DFT results

Ru substituting for Mo at the (114)[1-10] symmetric tilt grain boundary in C11b MoSi2, one solute atom per 0.81 nm² / DFT (PBEsol) (remark: not checked against measurements) / E_seg,min (from a substitutional site in bulk MoSi2, negative if bound) -1.02 eV
S substituting for Si at the coincidence interface of tetragonal MoSi2(110) with TiN(001), one solute atom per 1.06 nm², matched at 6:12 surface cells, rotated by 1.7°, TiN strained by 2.7% and -3.8% / RPBE (remark: not checked against measurements; an idealized interface, with no sites tried inside the TiN) / E_seg,min (from a substitutional site in bulk MoSi2, negative if bound) -1.46 eV